Calculated properties

[PBEsol on HSE06 geometries] θ-Al2O3, missing Al atom neighboring Al-site Hf, spin-3/2 complex with charge +1 and roughly Cs symmetry, on one Al site with 4 bonds to O averaging 1.77 Å and another with 4 averaging 1.77 Å (remark: the ground state is unsure): net spin on all the Al atoms = -0.02 electrons, net spin on all the Hf atoms = -0.01 electrons, net spin on all the O atoms = 3.03 electrons
[r2SCAN on HSE06 geometries] wurtzite AlN [P63mc], S on N's site next to a vacancy of Al, charge +1, spin 3/2, about Cs symmetry (remark: the ground state is unsure): net spin on all the Al atoms = 0.05 electrons, net spin on all the N atoms = 2.78 electrons, net spin on all the S atoms = 0.17 electrons
[DFT-HSE06] ZrSiO4 [I41/amd], Al on Si's site, charge 0, spin 1/2, about Cs symmetry (remark: a lower, rearranged state exists): net spin on all the Al atoms = -0.01 electrons, net spin on all the O atoms = 1.03 electrons, net spin on all the Si atoms = 0.00 electrons, net spin on all the Zr atoms = -0.02 electrons